## Al(100)/Gd3BiO3(100) junction
r²SCAN+rVV10 results
remark: this method failed a lab check: work of separation
work of separation: 1.34 J m⁻²

## Zr2Se [No. 194]
DFT (r2SCAN) results
remark: the crystal is unstable
−ΔE for reaction with Mg(s): 0.10 eV per Mg atom

## BiAlO3(11-20)/K2Pt(110) interface
r²SCAN+rVV10 with HSE06 band edges results
VBO (BiAlO3 − K2Pt): -1.11 eV
CBO (BiAlO3 − K2Pt): 0.744 eV

## Pm-3m SrTl(100) on I41/a BaWO4(001)
r²SCAN+rVV10 results
smallest cross-interface atomic separation: 2.42 Å
dipole-induced potential shift at the interface: -0.733 eV

## Fm-3m Ag(110) on F-43m CuBr(110)
r²SCAN+rVV10 with HSE06 band edges results
remark: this method failed a lab check: a barrier's change between two metals on one substrate
n-type SBH: 1.23 eV
p-type SBH: 0.958 eV

## Cu6InGe [P-6m2], (10-10) surface
r²SCAN+rVV10 results
surface formation energy: 1.27 J m⁻²

## LiPd(10-10)/MgAl2O4(110) Schottky contact
r²SCAN+rVV10 with HSE06 band edges results
remark: this method failed a lab check: a barrier's change between two metals on one substrate
n-type SBH: 2.66 eV
p-type SBH: 4.61 eV

## monolayer ZrS2 on a Pt3Sn(111) electrode
r²SCAN+rVV10 with HSE06 band edges results
remark: this method failed a lab check: a barrier's change between two contacts, against spectra
n-type SBH: 0.475 eV
p-type SBH: 1.51 eV